Task: estimate the r2SCAN result for La2ThMnO (P4/mmm).
Answer: max. atomic moment 4.46 μB, spontaneous magnetization 0.00 T, unsigned degree of spin polarisation at EF 0.0 % and min(E_non-FM) − EFM -13 meV per magnetic atom